Calculated properties

## FeLi2O3 in Cmc2_1, No. 36
GGA-PBEsol results
remark: doubtful: the gap is so narrow that the bands may be inverted
hole eff. mass (directional harmonic avg.): 3.363 mₑ

## ordered Cd0.5Zn0.5Te in P3m1, No. 156
GLLB-SC results
hole eff. mass (directional harmonic avg.): 0.242 mₑ

## MoS6W2 in Cm, No. 8
GFN1-xTB (tight binding) results
hole eff. mass (directional harmonic avg.): 0.686 mₑ

## GeMg2O6Ti in R3, No. 146
vdW-DF-cx results
hole eff. mass (directional harmonic avg.): 1.610 mₑ

## CuGaW2O8 in P2, +0.5% biaxial strain in the (010) plane
GGA-PBE results
remark: doubtful
hole eff. mass (directional harmonic avg.): 3.371 mₑ

## ordered Hf0.5Zr0.5O2 in Pmmn, No. 59, [100], [001] shear strain component = +2.25%
GGA-PBEsol results
remark: doubtful
hole eff. mass (directional harmonic avg.): 1.676 mₑ

## PbFCl-type BaClF, under an applied pressure of 1.5 GPa
GGA-PBEsol results
hole eff. mass (directional harmonic avg.): 1.337 mₑ

## B3GaN2P2 in Pmm2, No. 25, under an applied pressure of 4 GPa
LDA results
hole eff. mass (directional harmonic avg.): 0.321 mₑ

## AlBN2 in P-4m2, No. 115
r²SCAN results
remark: doubtful
hole eff. mass (directional harmonic avg.): 0.711 mₑ

## HfO4Si in P-42_1m, No. 113
GLLB-SC results
hole eff. mass (directional harmonic avg.): 2.744 mₑ

## ordered K0.6Na0.4Br in I4/mmm, No. 139
r²SCAN results
hole eff. mass (directional harmonic avg.): 1.470 mₑ

## AlB5N6 in P-62m, -4.5% uniaxial strain along [1-100], other dimensions held
GFN1-xTB (tight binding) results
remark: doubtful
hole eff. mass (directional harmonic avg.): 1.031 mₑ

## Al2N3Y in Cmc2_1, No. 36, ε = +2% along [010], all other strain components zero
GGA-PBE results
hole eff. mass (directional harmonic avg.): 1.393 mₑ

## Se3W in P4/ncc, No. 130, biaxially strained by -1.5% in the (001) plane, cell otherwise fixed
GFN1-xTB (tight binding) results
remark: doubtful: it relaxed to a cell whose proportions differ from the given one's by over 8%
hole eff. mass (directional harmonic avg.): 1.082 mₑ
E(ε) − E(0): 7.178 meV/atom
mean in-plane normal stress in the tension-positive convention: -3.024 GPa

## CO6Si2 in C2, No. 5, +1% strain applied along the [010] axis
GGA-PBE results
hole eff. mass (directional harmonic avg.): 2.671 mₑ
E(ε) − E(0): 0.332 meV/atom
σ_uniaxial (tensile > 0): 1.285 GPa

## SrSe in Fm-3m, +1.2% shear strain between [001] and [110]
LDA results
hole eff. mass (directional harmonic avg.): 0.379 mₑ
E(ε) − E(0): 0.281 meV/atom
σ_shear: 0.265 GPa

## Os2Si3 in Pbcn, -1.5% biaxial strain in the (001) plane
GGA-PBEsol results
hole eff. mass (directional harmonic avg.): 0.249 mₑ
E(ε) − E(0): 9.533 meV/atom
mean in-plane normal stress in the tension-positive convention: -7.358 GPa

## ilmenite MgO3Sn
r²SCAN results
hole eff. mass (directional harmonic avg.): 1.833 mₑ

## Ag3Cu3N2 in P-4m2, No. 115, -1.5% strain applied along the [110] axis
GGA-PBE results
hole eff. mass (directional harmonic avg.): 0.263 mₑ
E(ε) − E(0): 0.581 meV/atom
σ_uniaxial (tensile > 0): -0.710 GPa

## CaO6SnSrTi in Pmmm, No. 47, under an applied pressure of 2.5 GPa
GGA-PBE results
hole eff. mass (directional harmonic avg.): 1.143 mₑ

## CrSi2 in P6_422, No. 181
optB88-vdW results
hole eff. mass (directional harmonic avg.): 1.112 mₑ
lab value: hole mass = 3.2 m_e (C40, density-of-states)

## Ruddlesden-Popper O4Sr2Zr, under an applied pressure of 12 GPa
rVV10 results
remark: doubtful
hole eff. mass (directional harmonic avg.): 1.276 mₑ

## C2SiTi in P3m1, No. 156, biaxially strained by -1.5% in the (11-20) plane, cell otherwise fixed
GGA-PBEsol results
hole eff. mass (directional harmonic avg.): 0.567 mₑ
E(ε) − E(0): 8.421 meV/atom
mean in-plane normal stress in the tension-positive convention: -7.207 GPa

## N2O6Zn in Pa-3, No. 205, +1.5% strain applied along the [111] axis
GGA-PBEsol results
hole eff. mass (directional harmonic avg.): 3.441 mₑ
E(ε) − E(0): 0.301 meV/atom
σ_uniaxial (tensile > 0): 0.909 GPa

## AlLuO6Sc2 in P-6m2, No. 187
LAK results
remark: doubtful
hole eff. mass (directional harmonic avg.): 1.216 mₑ

## ordered K0.5Na0.5ZnF3 in Fm-3m, No. 225, ε = +3% along [001], all other strain components zero
LAK results
remark: doubtful
hole eff. mass (directional harmonic avg.): 1.162 mₑ

## AgCl2Na in P-3m1, No. 164
GGA-PBEsol results
remark: doubtful
hole eff. mass (directional harmonic avg.): 1.410 mₑ

## Ga2InP3 in P3m1, No. 156, +1% isotropic strain within the (0001) plane
GLLB-SC results
hole eff. mass (directional harmonic avg.): 0.242 mₑ

## cubic Ge2In2O7
GLLB-SC results
remark: doubtful
hole eff. mass (directional harmonic avg.): 1.901 mₑ

## C6GeSi5 in P3m1, No. 156
GGA-PBE results
hole eff. mass (directional harmonic avg.): 0.606 mₑ

## hexagonal La2O2S in P-3m1, No. 164
rSCAN results
hole eff. mass (directional harmonic avg.): 1.452 mₑ

## Al2BaO6Zr in R32, No. 155
RPBE results
hole eff. mass (directional harmonic avg.): 1.082 mₑ